Simulation summary

* Ga2ZrMg in P4/mmm: r2SCAN meta-GGA stiffness coefficient c11 175 GPa, stiffness coefficient c12 35.4 GPa, stiffness coefficient c13 57.3 GPa, stiffness coefficient c33 189 GPa, stiffness coefficient c44 65.9 GPa, stiffness coefficient c66 70.6 GPa
* MnSb2F12 in P-1: r²SCAN+U+rVV10 stiffness coefficient c24 0.6 GPa, stiffness coefficient c25 0.6 GPa, stiffness coefficient c26 0.9 GPa, stiffness coefficient c34 1.8 GPa, stiffness coefficient c35 -3.0 GPa, stiffness coefficient c36 2.3 GPa
* PtPd4W in P2/m: r2SCAN meta-GGA stiffness coefficient c46 -28.8 GPa
* CaLa2TiO6 in R-3: r2SCAN meta-GGA stiffness coefficient c15 -21.2 GPa